Task: estimate the r²SCAN+rVV10 result for a surface O atom (bonded to 2 Si; 3.8 Å below the adsorbate-free surface's top heavy atom) beside reacted XeF2 (split into Xe (with no bond to the surface), CH3F (with CH3 from the slab, with no bond to the surface) and F (on Si)) on a-SiO2 (4.1 Si-CH3/nm²) (θ = 0.69 nm⁻²) (remark: one small patch, and a learned potential made the glass; other products may be lower).
Answer: distance from O to its nearest bonded Si neighbour 1.63 Å and longest O–Si bond 1.65 Å